Simulation summary

Compound; Symmetry; Functional; Remark; Result
Ba2GeO4; Ama2; r2SCAN+D3(BJ)-ATM; doubtful; orientationally averaged effective hole mass (harmonic average) 1.933 m₀
Na5CuO2Te; P4/mmm; DFT (r2SCAN); -; orientationally averaged effective hole mass (harmonic average) 1.239 m₀
InGa2PAs2; I-4m2; DFT (PBEsol); -; "orientationally averaged effective hole mass (harmonic average) 0.069 m₀; shear modulus (VRH average) 37.86 GPa; isotropic Young's modulus in the Voigt–Reuss–Hill (VRH) scheme 95.85 GPa; elastic stiffness coefficient c11 126.0 GPa; elastic stiffness coefficient c12 26.83 GPa"
KCuF2; R-3m; DFT (r2SCAN); doubtful; orientationally averaged effective hole mass (harmonic average) 5.154 m₀
Li2Sc2Se3Te; C2; DFT (r2SCAN); doubtful; orientationally averaged effective hole mass (harmonic average) 2.754 m₀
BeZn4SSe4; R3m; DFT (PBEsol); -; "orientationally averaged effective hole mass (harmonic average) 0.290 m₀; shear modulus (VRH average) 32.67 GPa; isotropic Young's modulus in the Voigt–Reuss–Hill (VRH) scheme 84.79 GPa; elastic stiffness coefficient c11 118.5 GPa; elastic stiffness coefficient c12 47.08 GPa"
BiSbIn2O6; Pmn2_1; r2SCAN+D4; doubtful; orientationally averaged effective hole mass (harmonic average) 3.471 m₀
LiSrRhF6; P312; AM05; doubtful; orientationally averaged effective hole mass (harmonic average) 7.001 m₀
ScCuSe2; P-42_1m; r2SCAN+D3(BJ); -; orientationally averaged effective hole mass (harmonic average) 0.671 m₀
InSbS3; C2/m; DFT (LDA); -; orientationally averaged effective hole mass (harmonic average) 0.765 m₀
In2Al4P3Sb3; P3m1; rMGGAC; -; orientationally averaged effective hole mass (harmonic average) 0.327 m₀
NaInS2; R3m; DFT (r2SCAN); -; orientationally averaged effective hole mass (harmonic average) 0.763 m₀
TeSe3O; P1; r2SCAN+D3(BJ)-ATM; -; orientationally averaged effective hole mass (harmonic average) 1.107 m₀
Sr5SeS3Te; Cm; DFT (PBEsol); -; "orientationally averaged effective hole mass (harmonic average) 0.494 m₀; max. Γ phonon freq. (computed cell) 226.8 cm-1; mixing energy relative to Sr5Se4Te and Sr5S4Te in the I4/m structure 3.163 meV atom⁻¹"
Fr2PbCl4; I4/mmm; r2SCAN+SOC; -; orientationally averaged effective hole mass (harmonic average) 0.344 m₀
KInSe2; P-3m1; vdW-DF3-opt1; -; "orientationally averaged effective hole mass (harmonic average) 0.584 m₀; shear modulus (VRH average) 22.55 GPa; isotropic Young's modulus in the Voigt–Reuss–Hill (VRH) scheme 57.22 GPa; elastic stiffness coefficient c11 76.60 GPa; elastic stiffness coefficient c12 29.72 GPa"
Cs2RbIr3S6; Cm; DFT (PBEsol); doubtful; orientationally averaged effective hole mass (harmonic average) 0.890 m₀
CsInS2; I-4m2; DFT (r2SCAN); doubtful; orientationally averaged effective hole mass (harmonic average) 1.388 m₀
CsKLiInCl6; P3m1; DFT (r2SCAN); -; orientationally averaged effective hole mass (harmonic average) 1.843 m₀
Fr2RbBiH6; Fm-3m; DFT (r2SCAN); -; "orientationally averaged effective hole mass (harmonic average) 1.149 m₀; max. Γ phonon freq. (computed cell) 1221 cm-1"
ZnCd2Al2Se6; P1; DFT (PBEsol); -; "orientationally averaged effective hole mass (harmonic average) 0.636 m₀; shear modulus (VRH average) 17.58 GPa; isotropic Young's modulus in the Voigt–Reuss–Hill (VRH) scheme 45.62 GPa; max. Γ phonon freq. (computed cell) 350.9 cm-1; mixing energy relative to Zn3Al2Se6 and Cd3Al2Se6 in the R3 structure 1.477 meV atom⁻¹; Poisson's ratio (Hill) 0.298"
InGaAl4As6; P3m1; DFT (r2SCAN); -; orientationally averaged effective hole mass (harmonic average) 0.287 m₀
RbKNb2O6; I4mm; DFT (PBEsol); doubtful; orientationally averaged effective hole mass (harmonic average) 1.454 m₀
Na4TlI5; Immm; DFT (LDA); -; orientationally averaged effective hole mass (harmonic average) 0.673 m₀